Q: What does revPBE give for 3C-GaP(110) (d_slab = 7.8 Å) (remark: doubtful: it includes the strain energy of another functional's geometry)?
A: The surface energy γ is 0.6 J m-2.
In the lab, it shows a surface energy of 0.94 J/m² ((110) face, fracture energy, fracture experiments).

Task: estimate the r2SCAN meta-GGA result for PdNi2(10-10) in P-3m1 (d_slab = 4.6 Å) (remark: doubtful: it includes the strain energy of another functional's geometry).
Answer: surface energy γ 2.0 J m-2